Calculated properties

SevenNet-0 (machine-learned potential) gives Pb2SnTiO6 (Pmm2) a heat of formation of -1.9 eV/atom.

DFT-LDA gives CGeSnV (P3m1) (remark: doubtful) a heat of formation of 0.7 eV/atom.

TPSS gives NbO4V (P-6m2) (remark: doubtful: it includes the strain energy of another functional's geometry) a heat of formation of -2.1 eV/atom.

optB88-vdW gives HfN3Zr2 (Immm) (remark: doubtful: it includes the strain energy of another functional's geometry) a heat of formation of -2.1 eV/atom.